Computed values

PbZnS2 [P3m1]; DFT-HSE06; computed band gap: 1.3 eV